A 2D form of CoCrCl6 (uniaxial strain of +4% parallel to the shortest primitive vector, no Poisson relaxation) was studied in DFT-PBEsol, where its electron affinity equals 5.4 eV. A 2D form of tungsten diselenide was studied in DFT-PBE, where its electron affinity equals 3.5 eV. Within DFT-PBE, a 2D form of Sb3InSe2Te4 (uniaxially strained in-plane by +1.5%, normal to a shortest lattice vector, remaining dimensions unchanged) (remark: doubtful) is found to have an electron affinity of 4.5 eV. A 2D form of ordered W0.5Mo0.5S2 was studied in PBE0@PBE, where its electron affinity equals 3.4 eV. A 2D form of Hf3SnSSe7 was studied in MS2, where its electron affinity equals 5.5 eV. Within DFT-PBEsol, a sheet of WTe2 is found to have an electron affinity of 3.6 eV. Within HSE03, a 2D form of chromium germanium telluride is found to have an electron affinity of 4.3 eV. Within DFT-PBEsol, a sheet of BiAsS3 (on the lattice of BiSbS3) is found to have an electron affinity of 5.1 eV. Within DFT-PBEsol, a 2D form of W3S4Se2 (uniaxially strained by +1.5% along a shortest lattice vector) (remark: doubtful) is found to have an electron affinity of 3.5 eV. Within rev-vdW-DF2, a 2D form of PtPdS4 is found to have an electron affinity of 5.0 eV. Within DFT-PBEsol, a 2D form of GaSbSeTe2 (in the unit cell of InSbSeTe2) (remark: doubtful) is found to have an electron affinity of 4.7 eV. Within DFT-PBEsol, a 2D form of zirconium nitride bromide (in-plane ε_xx = ε_yy = -2%) is found to have an electron affinity of 4.5 eV. A sheet of SnHfS2Se2 was studied in DFT-HSE06 (remark: doubtful), where its electron affinity equals 6.1 eV. A 2D form of LaOBiS2 (in-plane ε_xx = ε_yy = +3%) was studied in DFT-PBEsol, where its electron affinity equals 4.6 eV. Within DFT-PBE, a 2D form of antimony selenide is found to have an electron affinity of 4.5 eV. Within PW91, a 2D form of SbAsN2 is found to have an electron affinity of 3.1 eV.